Calculations on a Sn atom (in C6H18N3Sn; bonded to 3 N) of reacted Sn(NMe2)4 (split into C6H18N3Sn (on Ge) and C2H6N (on Ge)) on clean Ge(100)-p(2×2) with buckled dimers (coverage 0.78 per nm²) with PBEsol ΔSCF on r²SCAN+rVV10 geometries (remark: not checked against measurements; other products may be lower) yield a Sn 3d5/2 core-level binding-energy shift relative to Sn with 4 N neighbours in gaseous TDMASn of -0.65 eV. With PBEsol ΔSCF on r²SCAN+rVV10 geometries, we obtain for a Sn atom (in C5H14NOSn; bonded to O, C and N, and to 2 O of the surface) of the adsorbed product of the step O-Sn(iPr)(NMe2)2* + H2O → O-Sn(iPr)(NMe2)(OH)* + HNMe2 (earlier: Sn(iPr)(NMe2)3 binds at O-H and loses NMe2 as HNMe2) on hydroxylated wurtzite ZnO(0001) with a bridging OH density of 5.6 × 10¹⁴ cm⁻² (coverage 0.92 per nm²) (remark: not checked against measurements; the slab has an unscreened polarization field; the product may have lower forms) a core-level Sn 3d5/2 binding-energy shift (relative to Sn bonded to 3 N and C in gaseous Sn(iPr)(NMe2)3) of -1.99 eV.